Calculated properties

monoclinic GeSi3C [Cm], (010) slab, d_slab = 7.1 Å; DFT (r2SCAN); VBM depth below vacuum 5.0 eV
BiSbSe2Te, sheet; hybrid DFT (HSE06); VBM depth below vacuum 6.1 eV